Simulation summary

Crystal & Theory & C-H distance in the transition state (breaking bond) [Å] & Magnitude of the transition state's imaginary frequency (rigid slab) [cm-1] & Net Bader charge on the adsorbate in the transition state [e] & Zero-point correction to the forward barrier [eV] \\
\hline
loss of one H atom from adsorbed CH$_3$CH$_2$C to the surface, forming CH$_3$CHC* and H*, on Si-terminated TaSi$_2$(10-12) & rev-vdW-DF2 & 1.70 & 786 & -1.54 & -0.17 \\